DFT results

Compound	Symmetry	Case	Functional	Remark	Result
theta-Al2O3	C2/m	Si on Al's site next to a vacancy of O, charge -1, at a 3-fold site of O, C1 symmetry	DFT-r2SCAN	-	average distance between the defect Si atom and 2 neighboring O atoms 1.741 angstrom; total magnetic moment (spin contribution) 0 μB
hexagonal La₂O₃	P-3m1	silicon-for-lanthanum substitution paired with a strontium-for-lanthanum substitution (SiLa–SrLa), defect charge -2, C1 point symmetry	RPBE at r2SCAN's lattice	the structure may be metastable in r2SCAN	average distance between the defect Si atom and 2 neighboring O atoms 1.734 angstrom